Calculated properties

Crystal  Case  Functional  Remark  Result
gas-phase dissociative electron attachment e⁻ + Ir(acac)(CO)2 → Ir(acac)(CO)⁻ + CO  acac: acetylacetonato  PBE0-D3(BJ)//ωB97X-D3(BJ)  not checked against measurements  thermodynamic energy threshold E_thr at 0 K 1.54 eV
zincite (zinc oxide)  complex formed by Mg incorporated on the Zn sublattice and Si incorporated on the Zn sublattice, charge +2, atom: O with 1 Si at 1.67 Å, 1 Mg at 2.06 Å and 2 Zn at 2.15 Å, 1.7 Å from the defect  PBEsol ΔSCF on r²SCAN geometries  such values missed their lab check  O 1s binding energy shift with respect to the pristine bulk 2.03 eV